Computed values

PBEsol+DMFT predicts that FeRh2In [P4/mmm] has a largest persistent d-electron local moment in the paramagnet of 3.007 μ_B and a max. instantaneous d moment of 3.132 μ_B.
PBEsol+DMFT gives NiAu [R-3m] a largest persistent d-electron local moment in the paramagnet of 0.493 μ_B, a max. instantaneous d moment of 1.022 μ_B and a quasi-particle mass in units of the bare band mass of 3.478.
PBEsol+DMFT predicts that L21 TiCo<sub>2</sub>Al (uniaxial strain ε = +2% along [110]) has a largest persistent d-electron local moment in the paramagnet of 0.360 μ_B, a max. instantaneous d moment of 1.582 μ_B and a quasi-particle mass in units of the bare band mass of 1.693.
PBEsol+DMFT predicts that full-Heusler TaFe<sub>2</sub>Al (+2.4% isotropic strain within the (110) plane) has a largest persistent d-electron local moment in the paramagnet of 0.058 μ_B and a max. instantaneous d moment of 1.642 μ_B.
PBEsol+DMFT predicts that ZrTiPtSe<sub>6</sub> [P3m1] has a largest persistent d-electron local moment in the paramagnet of 0.070 μ_B, a max. instantaneous d moment of 1.454 μ_B and a quasi-particle mass in units of the bare band mass of 1.069.
PBEsol+DMFT predicts that AlVW [P3m1] has a largest persistent d-electron local moment in the paramagnet of 0.147 μ_B, a max. instantaneous d moment of 1.813 μ_B and a quasi-particle mass in units of the bare band mass of 1.182.
PBEsol+DMFT gives GeNb<sub>2</sub>SiSb<sub>2</sub> [P-4m2] a largest persistent d-electron local moment in the paramagnet of 0.043 μ_B, a max. instantaneous d moment of 1.717 μ_B and a quasi-particle mass in units of the bare band mass of 1.070.
PBEsol+DMFT gives NbFeCoSi [F-43m] a largest persistent d-electron local moment in the paramagnet of 0.707 μ_B, a max. instantaneous d moment of 1.782 μ_B and a quasi-particle mass in units of the bare band mass of 2.327.
PBEsol+DMFT predicts that Ga<sub>2</sub>FeAsS<sub>3</sub> [Cm] (in the unit cell of Ga<sub>2</sub>AlAsS<sub>3</sub>) has a largest persistent d-electron local moment in the paramagnet of 3.196 μ_B and a max. instantaneous d moment of 3.313 μ_B.
PBEsol+DMFT gives BaNi<sub>3</sub>Cu<sub>2</sub> [P6/mmm] a largest persistent d-electron local moment in the paramagnet of 0.204 μ_B, a max. instantaneous d moment of 0.966 μ_B and a quasi-particle mass in units of the bare band mass of 1.875.
PBEsol+DMFT gives B19′ TiPd a largest persistent d-electron local moment in the paramagnet of 0.287 μ_B, a max. instantaneous d moment of 1.674 μ_B and a quasi-particle mass in units of the bare band mass of 1.258.
PBEsol+DMFT gives FeCu2Sn4 [I4/mmm] a largest persistent d-electron local moment in the paramagnet of 0.579 μ_B, a max. instantaneous d moment of 1.855 μ_B and a quasi-particle mass in units of the bare band mass of 1.425.
PBEsol+DMFT gives NiTa [P4/nmm] a largest persistent d-electron local moment in the paramagnet of 0.022 μ_B, a max. instantaneous d moment of 1.041 μ_B and a quasi-particle mass in units of the bare band mass of 1.107.
PBEsol+DMFT gives HfTaNi<sub>4</sub>Si<sub>4</sub> [Cmmm] (under 10 GPa pressure) a largest persistent d-electron local moment in the paramagnet of 0.054 μ_B, a max. instantaneous d moment of 0.947 μ_B and a quasi-particle mass in units of the bare band mass of 1.117.
PBEsol+DMFT gives Ta<sub>2</sub>CrFe [Fm-3m] a largest persistent d-electron local moment in the paramagnet of 0.258 μ_B, a max. instantaneous d moment of 1.771 μ_B and a quasi-particle mass in units of the bare band mass of 1.298.
PBEsol+DMFT gives ScCo<sub>3</sub>B [Pm-3m] a largest persistent d-electron local moment in the paramagnet of 0.292 μ_B, a max. instantaneous d moment of 1.419 μ_B and a quasi-particle mass in units of the bare band mass of 1.726.
PBEsol+DMFT predicts that CrRh<sub>2</sub>Sn [I4/mmm] (uniaxial strain ε = -1% along [110]) has a largest persistent d-electron local moment in the paramagnet of 3.455 μ_B and a max. instantaneous d moment of 3.702 μ_B.
PBEsol+DMFT predicts that MoBr<sub>6</sub> [R-3] (under 8 GPa pressure) has a largest persistent d-electron local moment in the paramagnet of 0.106 μ_B, a max. instantaneous d moment of 1.779 μ_B and a quasi-particle mass in units of the bare band mass of 1.080.
PBEsol+DMFT gives PtNi2Si4 [R-3m] (at 3 GPa) a largest persistent d-electron local moment in the paramagnet of 0.020 μ_B, a max. instantaneous d moment of 0.967 μ_B and a quasi-particle mass in units of the bare band mass of 1.040.
PBEsol+DMFT predicts that Sr2Ca2Ru4Si3Ge [I4mm] has a largest persistent d-electron local moment in the paramagnet of 0.000 μ_B, a max. instantaneous d moment of 1.381 μ_B and a quasi-particle mass in units of the bare band mass of 1.061.
PBEsol+DMFT gives NiFeSe<sub>2</sub> [P-4m2] (remark: not the ground state) a largest persistent d-electron local moment in the paramagnet of 1.874 μ_B, a max. instantaneous d moment of 2.461 μ_B and a quasi-particle mass in units of the bare band mass of 2.900.
PBEsol+DMFT gives NiAs-type TiS a largest persistent d-electron local moment in the paramagnet of 0.158 μ_B, a max. instantaneous d moment of 1.611 μ_B and a quasi-particle mass in units of the bare band mass of 1.238.
PBEsol+DMFT gives Cr<sub>3</sub>N<sub>2</sub> [R-3m] a largest persistent d-electron local moment in the paramagnet of 0.305 μ_B, a max. instantaneous d moment of 1.962 μ_B and a quasi-particle mass in units of the bare band mass of 1.396.
PBEsol+DMFT predicts that hexagonal MoTe<sub>2</sub> (uniaxial strain ε = -1.5% along [0001]) has a largest persistent d-electron local moment in the paramagnet of 0.000 μ_B and a max. instantaneous d moment of 1.787 μ_B.
PBEsol+DMFT predicts that ScRhTe [F-43m] has a largest persistent d-electron local moment in the paramagnet of 0.000 μ_B and a max. instantaneous d moment of 1.103 μ_B.
PBEsol+DMFT gives CoNi<sub>7</sub> [Fm-3m] a largest persistent d-electron local moment in the paramagnet of 1.409 μ_B, a max. instantaneous d moment of 1.803 μ_B and a quasi-particle mass in units of the bare band mass of 2.677.
PBEsol+DMFT gives RuIr<sub>7</sub> [Fm-3m] a largest persistent d-electron local moment in the paramagnet of 0.119 μ_B, a max. instantaneous d moment of 1.572 μ_B and a quasi-particle mass in units of the bare band mass of 1.035.
PBEsol+DMFT gives RuSn4P4 [P1] a largest persistent d-electron local moment in the paramagnet of 0.052 μ_B and a max. instantaneous d moment of 1.359 μ_B.
PBEsol+DMFT predicts that W<sub>2</sub>TaNbC<sub>4</sub> [Pmmm] (in the unit cell of Ti<sub>2</sub>TaNbC<sub>4</sub>) has a largest persistent d-electron local moment in the paramagnet of 0.017 μ_B, a max. instantaneous d moment of 1.645 μ_B and a quasi-particle mass in units of the bare band mass of 1.013.
PBEsol+DMFT gives C40 CrSi<sub>2</sub> [P6<sub>2</sub>22] a largest persistent d-electron local moment in the paramagnet of 0.093 μ_B and a max. instantaneous d moment of 1.807 μ_B.
PBEsol+DMFT predicts that Sc2ZrTiAu8 [I4/mmm] has a largest persistent d-electron local moment in the paramagnet of 0.654 μ_B, a max. instantaneous d moment of 1.718 μ_B and a quasi-particle mass in units of the bare band mass of 1.389.
PBEsol+DMFT gives ZrTiSnS6 [P3m1] a largest persistent d-electron local moment in the paramagnet of 0.000 μ_B and a max. instantaneous d moment of 1.416 μ_B.